- methylated a-SiO2 (SiOCH model) with 2.8 Si-CH3 and 1.4 OH per nm², reaction MeSH → SMe* + H* (by S-H scission, opening one of the surface's Si-O bonds; MeSH = methanethiol), simulation cell cross-section 1.45 nm²: optB88-vdW//r2SCAN+rVV10 (remark: r2SCAN+rVV10 missed its lab check on barriers; one patch of a glass that a learned potential made; the slab may have a lower form) activation barrier relative to the adsorbed state 1.52 eV, energy of the transition state with respect to the separated reactants 0.85 eV
- YAlSi (Cmcm, No. 63), r²SCAN geometry, a < c < b setting: r2SCAN + SOC + Boltzmann transport with a constant mean free path (remark: not checked against measurements) three-axis average of the transverse orbital MR at a field-mean free path product of 100 T nm 1.3 %, three-axis average of the transverse orbital MR at a field-mean free path product of 1000 T nm 39 %, orbital Δρ∥/ρ0 averaged over three axes at Bℓ = 100 T·nm 0.45 %, orbital Δρ∥/ρ0 averaged over three axes at Bℓ = 1000 T·nm 15 %
- BaMgSi (P4/nmm, No. 129), structure optimized with r2SCAN: PBEsol + Boltzmann transport with a constant mean free path (remark: the same calculation in r2SCAN missed its lab check; the mean Hall coefficient's sign depends on the scattering that is assumed; so anisotropic that a polycrystal's value can lie far from the mean) single-band carrier concentration at 295 K from the absolute value of the mean RH 0.699 ×10²² cm⁻³, Hall mobility per nanometre of carrier mean free path (T = 295 K) 0.793 cm²/(V s)
- TiN(111)/orthorhombic Hf0.5Zr0.5O2/TiN(111) stack with 5.6 additional O atoms per nm², O atom (bonded to 1 B at 1.49 Å, 3 Hf at 2.17 to 2.27 Å and 1 Zr at 2.65 Å; bonded to the added B; 2.6 Å into the orthorhombic Hf0.5Zr0.5O2 from the electrode's outer plane that the polarization points towards) at interstitial B (1.6 Å into the orthorhombic Hf0.5Zr0.5O2 from the electrode's outer plane that the polarization points towards) in a stack: r2SCAN ΔSCF (remark: atoms' shifts narrowly missed their lab check; one small model of the interface; the oxide has a head-to-head domain wall; includes a wider rearrangement of the stack; atoms move off their sites; the shift's zero is unsure by a few tenths of an eV) core-level O 1s binding-energy shift (relative to the mean line 3 to 5.5 Å from the metal in the orthorhombic Hf0.5Zr0.5O2 without the defect) 0.32 eV
- freestanding Hf0.5Zr0.5O2 membrane with (100) faces and 6 cation layers, derived from the antipolar orthorhombic Pbca polymorph, top and bottom each with 1 NH instead of O per 27 Å² cell, alternating atomic layers of Hf and Zr, (hkl) in the 10.0 × 5.2 × 5.1 Å setting: PBEsol on r2SCAN+rVV10 geometries (remark: not checked against measurements) γ_surf (mean of both faces, relative to the crystal and free NH3 and H2O at 0 K) 2.6 J m⁻², total energy referenced to the monoclinic (P21/c) bulk crystal and isolated NH3 and H2O at T = 0 K 751.2 meV per cation, polymorph energy of the bulk from which the slab was cut, measured from the monoclinic (P21/c) bulk 40.9 meV per cation, substitution energy relative to the clean slab, per O replaced by NH, with NH3 as reactant and H2O as by-product (negative if exothermic) 1.233 eV
- RuSi (Pm-3m, No. 221), Ru_Si–V_Si defect complex: RPBE (remark: not checked against measurements; uses lower magnetic states in which it wasn't relaxed) association energy (positive = bound) for Si vacancy and Ru on Si's site 0.06 eV
- surface site with coordination number 5 on α-AlF3(01-12), reaction Al(PMe3)* + 3 F* → Al vacancy + AlF3(PMe3)(g) at a top Al atom (originally bonded to 5 F), 1.92 nm^2 surface supercell: RPBE//r2SCAN+rVV10 (remark: not checked against measurements) E_des(etch product) 2.79 eV
- amorphous multicomponent oxide with In, Ga and Zn cations in a mole ratio of 1:3:6, Ga atom (with a share of the trapped electrons; neighbours O at 1.86, 1.91 and 1.95 Å; nearest metal In at 2.60 Å; 2.54 Å from the defect) at an O vacancy holding one H (charge -1; as H on metal; the missing O was bonded to 2 In, 1 Ga and 1 Zn; nearest metals In at 2.0 Å, Zn at 2.0 Å, Ga at 2.5 Å, In at 2.6 Å and Zn at 3.1 Å): r2SCAN (remark: such values missed their lab check; a learned potential made the glass; the structure isn't a minimum in HSE06; metals trap two of the electrons, and in HSE06 such forms are almost never as stable as charge +1; includes a lasting rearrangement of the glass; the sign means little, as η is near 1) ⁷¹Ga quadrupolar coupling constant C_Q -20.7 MHz, quadrupolar asymmetry 0.96
- pseudomorphic Pt on Au(111): r2SCAN+rVV10 (remark: this method missed its lab check on wetting) energy cost per film atom of growing monolayer 1 from strain-free bulk metal (negative when wetting is favoured) 0.46 eV, formation energy per atom of monolayer 2 relative to the unstrained bulk metal 0.24 eV, formation energy per atom of monolayer 3 relative to the unstrained bulk metal 0.00 eV, Δγ for the first monolayer, bulk-metal reference 1.02 J m⁻², mean adatom binding energy in the first ML, gas-phase atom reference (positive = bound) 5.65 eV, E_buried − E_overlayer per film atom, for the first monolayer under the top substrate layer -0.31 eV
- [Mg(NO3)(H2O)5]⁺ cation in water, octahedral, singlet, ligand bound by 1 O; ligand, in any protonation state: nitrate: B3LYP-D4/C-PCM with no outer waters Mg–ligand bond length (O donor) 2.116 Å, shortest magnesium–water bond length 2.069 Å, Mg–H2O bond length (max) 2.088 Å
- NiSi (Pnma, No. 62), suspended 0.6 nm diameter [010]-oriented nanowire, 8-atom Ni4Si4 repeat unit, axial transport at 300 K: PBEsol on rescaled r2SCAN geometries (remark: not checked against measurements) G_ball 3.77 G₀, ballistic Landauer conductance per cross-sectional area G/A 1.03 ×10¹⁵ S/m², ballistic conductance per unit area relative to bulk 1.79, σ/σ_bulk (same constant τ) 0.892
- Cl on O's site in amorphous In-Zn oxide (In:Zn = 2:1): r2SCAN (remark: a learned potential made the glass; not checked against measurements; the sites that gave a value needn't be typical) standard deviation over sites of the reaction energy for filling the O vacancy from ½Cl2 (charge 0 when empty, +1 when filled, Fermi level at the CBM) 0.28 eV
- adsorbate-free (111) surface of CoSi2 with Si/Co/Si as its top three atomic layers, surface Si atom (bonded to H, 3 Co and 3 Si; level with the adsorbate-free surface's top heavy atom) beside reacted SiHMe3 (split into C3H9Si (on Co) and H (on Co and Si)), at a coverage of 0.91/nm²: r2SCAN ΔSCF on r2SCAN+rVV10 geometries (remark: its lab check passed, but had no case like this; other products may be lower) Si 2p3/2 core-level binding energy (CLBE, Fermi-level reference, aligned to one measured peak) 99.06 eV, Si 2p3/2 CLS relative to the substrate component -0.32 eV, initial-state contribution to the Si 2p3/2 core-level shift relative to the substrate peak -0.14 eV, relaxation contribution to the Si 2p3/2 chemical shift with respect to the substrate peak -0.18 eV
- amorphous multicomponent oxide with In, Ga and Zn cations in a mole ratio of 2:2:1, O atom (bonded to 1 In and 2 Ga at 1.82 to 2.34 Å), undefected host, quenched structure no. 7: r2SCAN (remark: such values missed their lab check; a learned potential made the glass) ¹⁷O quadrupolar coupling constant C_Q -4.83 MHz, quadrupolar asymmetry 0.65
- alpha-GaN, Ti in an interstitial position (Ti(i)), charge +1, spin 3/2, about C3v symmetry, nucleus: Ti with 6 N at 2.18 to 2.38 Å and 6 Ga at 2.34 to 2.56 Å, part of the defect and with the most spin: HSE06 (remark: the ground state is unsure) net spin within the atom's Voronoi cell 1.954 electrons, l = 0 projected spin population in the atom's PAW sphere 0.015 electrons, p-orbital spin population in the atom's PAW sphere 0.019 electrons, d-orbital spin population in the atom's PAW sphere 1.849 electrons
- an antiparallel bilayer of PtS2 in AbC AcB stacking, under a vertical pressure of 2 GPa, sites lettered from the bottom, anions in capitals: optB86b-vdW (remark: not checked against measurements) electrostatic potential of the top vacuum region relative to the bottom one 135.6 mV, wavenumber of the rigid-layer shear mode 25.7 cm-1, interlayer breathing frequency ωLB in the rigid-layer model 41.5 cm-1, difference in mean electrostatic potential at the atomic sites (upper layer minus lower) 124.7 mV
- beta-Si3N4 (P63/m), Mn on Si's site, charge 0, spin 3/2, about Cs symmetry, nucleus: Si with 4 N at 1.72 to 1.73 Å, 3.03 Å from the atom with the most spin: HSE06 net spin within the atom's Voronoi cell 0.007 electrons, l = 0 projected spin population in the atom's PAW sphere 0.001 electrons, p-orbital spin population in the atom's PAW sphere 0.002 electrons, d-orbital spin population in the atom's PAW sphere 0.002 electrons
- gaseous IrMe, name: methyliridium: ωB97M-V//ωB97X-D3(BJ) (remark: not checked against measurements) IP_vert 8.32 eV, adiabatic ionization potential 8.30 eV, vertical first electron affinity 0.91 eV, adiabatic electron affinity (EA_a) 0.97 eV, first VDE of the corresponding monoanion 0.96 eV
- gas-phase dissociative ionization e⁻ + PH2(SMe) → PH(SMe) + H⁺ + 2 e⁻: r2SCAN-D4//ωB97X-D3(BJ) (remark: not checked against measurements) minimum energy thermochemically required for the reaction at 0 K 16.58 eV
- clean strained-Si (001) surface (2×1, +3.0% in-plane strain), reaction 2 As (top layer) → As2(g) + a dimer vacancy (desorption of a group V dimer) at the two atoms of one dimer (bare As and bare As), periodic surface cell, 2.51 nm²: rev-vdW-DF2//r2SCAN+rVV10 (remark: not checked against measurements) overall reaction energy, products separated 4.86 eV
- substitutional N on the O site in amorphous Ga-Zn-O (Ga:Zn = 1:1), on O site, pre-defect bond distances 1.83 Å to Ga and 1.97/2.07/2.31 Å to Zn, EC − EF = 0, w.r.t. ½N2 and ½O2: HISS (remark: a learned potential made the glass; not checked against measurements, and a related check on crystals missed; one site in one model) energy required to form the defect in charge state +1 6.88 eV, energy required to form the defect in charge state -1 3.42 eV
- HfGe2 (Cmcm), r2SCAN structure, axes c < a < b: PBEsol ballistic conductance per unit area across the (111) plane 0.386 ×10¹⁵ S/m²
- monoclinic ZrO2, H–Cl complex (H(i)–Cl(O)), most favourable atomic arrangement for each defect charge: HSE06 (remark: not checked against measurements) defect relaxation volume for q = 0 5.4 Å3, strain derivative of the formation energy in charge state 0 under tensile biaxial strain in the (001) plane -214 meV/%, slope of defect formation energy vs. axial tensile strain, uniaxial stress in the [100] direction, q = 0 -27 meV/%
- gas-phase ligand exchange between MoO2I2 and SiH(CH3)3 to form MoH(O)2I and SiI(CH3)3: PBE0-D3(BJ)//ωB97X-D3(BJ) (remark: not checked against measurements) ΔHr(T = 298 K) 35.0 kJ/mol
- (311) twin boundary in β-tin: PBEsol (remark: the same calculation in r2SCAN missed its lab check; may depend on the cell's size; the boundary is a wide layer) GB energy 0.339 J m⁻²
- AlP (F-43m, No. 216), Cu interstitial at the (111) intrinsic stacking fault, charge state +1: PBEsol on rescaled r2SCAN geometries (VASP) (remark: not checked against measurements; uncertain by about 0.005 eV from the potential step across the fault) minimum segregation energy over sites in the planar fault, for the side of the polar fault on which the defect has the lower energy, negative if bound to the fault 0.254 eV, dopant segregation energy at the most favorable site near the fault, taken from the side of the polar fault with the lower dopant energy, negative values meaning segregation is favored -0.002 eV
- bare Si(100), with buckled dimers (p(2×2)), F atom (in C4F6, which has no bond to the surface; bonded to C; F-C 1.30 Å; one of 2 alike) of reacted octafluorocyclobutane (split into C4F6 (with no bond to the surface) and 2 × F (on Si)), coverage 0.85 per nm²: HSE06 ΔSCF on r2SCAN+rVV10 geometries (remark: its lab check passed, but had no case like this; other products may be lower; less sure, as electrons probably drifted into a level that the hole pulls down) F 1s core ionization energy (relative to the vacuum level of the surface with no adsorbate, calibrated using one experimental peak) 693.96 eV
- H2* on N/Ti-terminated TiN(100): r2SCAN+rVV10//rev-vdW-DF2 (remark: the same calculation in rev-vdW-DF2 missed its lab check on binding energies) ΔG_ads (harmonic approximation, 200 °C, 10 Pa) 0.74 eV, ΔG_ads (harmonic approximation, 300 °C, 10 Pa) 0.91 eV, ΔG_ads (harmonic approximation, 400 °C, 10 Pa) 1.09 eV
- aqueous half-reaction [Fe(C3H4N2)(H2O)5]³⁺ + e⁻ ⇌ [Fe(C3H4N2)(H2O)5]²⁺, ligand, in any protonation state: imidazole: ωB97M-V/SMD//B3LYP-D4 with no outer waters and a literature proton hydration energy (remark: this method missed its lab check; the method's mean absolute error on like measurements is 0.49 V) standard reduction potential vs. SHE 1.80 V
- CuAu-ordered GaAlAs2 (P-4m2), Ru on Al's site, an ordered alloy, in the growth that favours it most, with chemical potentials relative to the elements of -0.6 eV for Ru and -0.88 eV for Al: r2SCAN with HSE06 band edges (remark: not checked against measurements) formation energy at the VBM for charge state +1 1.57 eV, formation energy at the VBM for charge state 0 2.48 eV, formation energy at the VBM for charge state -1 3.84 eV, formation energy at the VBM for charge state -2 5.58 eV, formation energy ΔEf with the Fermi level at the center of the bandgap 2.48 eV
- free-standing HfO2 slab (parent phase: cubic Fm-3m, orientation: (111), cation layers: 5), at -3% biaxial strain, bare, held to its symmetry: r2SCAN+rVV10 (remark: not checked against measurements; keeps its phase only while its symmetry is held) γ_surf (mean of both faces, relative to the equally strained crystal) 1.0 J m⁻², E − E_bulk(monoclinic P21/c, unstrained) 535.5 meV per cation, ΔE above the lowest-energy configuration found for the same film 34 meV per cation, size of the vacuum-level shift from one face to the other 0.00 eV
- 4H-SiC (P63mc), Mg on C's site, 4H polytype, quasi-cubic (k) C site, charge +4, Mg relaxed off the site, like an interstitial beside a vacancy, no free-carrier scattering, 1e20 defects/cm³, averaged over directions: HSE06 (partly with r2SCAN force constants) + T-matrix and Boltzmann transport (remark: the same calculation in r2SCAN missed its lab check on dopants that give free carriers; the defect's scattering is probably a little low; from a small supercell, whose images affect the defect strongly; rough, as an atom is too loosely held to be harmonic) relative reduction in κph (300 K) 71 %, thermal resistivity increment ΔW (300 K) 5.2 m K/kW